First-principles data

alpha-Ti | TASK | density of states within about 0.2 eV of the Fermi level 0.788 states/eV per atom | mean Fermi velocity 3.546 10⁵ m/s
Y5PtZn4(101) (P4/mmm), d_slab = 3.5 Å | HSEsol | density of states within about 0.2 eV of the Fermi level 0.930 states/eV per atom
L12 Pt3In (Pm-3m), (111) surface, 11.5 Å film | r2SCAN | density of states within about 0.2 eV of the Fermi level 0.796 states/eV per atom
BaZn2AsSb (P4/nmm) | optB88-vdW | density of states within about 0.2 eV of the Fermi level 0.266 states/eV per atom
NpPd2Ge2(100) (I4/mmm), d_slab = 6.2 Å | mBEEF | density of states within about 0.2 eV of the Fermi level 0.788 states/eV per atom | spin polarisation near the Fermi level 34.79 % | largest spin moment on one atom 4.227 μB
Ti2Mo2Ru (I4/mmm), (110) surface, 8.7 Å film | rev-vdW-DF2 | density of states within about 0.2 eV of the Fermi level 0.770 states/eV per atom
La4Pd2Sn5(110) (C2/m), d_slab = 4.3 Å | r2SCAN | density of states within about 0.2 eV of the Fermi level 0.813 states/eV per atom
Ta3IrRh2(101) (P4/mmm), d_slab = 11.0 Å | r2SCAN | density of states within about 0.2 eV of the Fermi level 0.679 states/eV per atom
BaAu2InSn, (100) film, about 9 Å thick, with Pt for the outermost Au | BEEF-vdW (remark: doubtful) | density of states within about 0.2 eV of the Fermi level 0.656 states/eV per atom
RhCuSe4(100) (P2/m), d_slab = 4.8 Å | HSE06 | density of states within about 0.2 eV of the Fermi level 0.533 states/eV per atom
Rb(001) (I4/mmm), d_slab = 16.0 Å | PBEsol (remark: doubtful) | density of states within about 0.2 eV of the Fermi level 1.050 states/eV per atom
orthorhombic NiSe2 | r2SCAN | density of states within about 0.2 eV of the Fermi level 0.597 states/eV per atom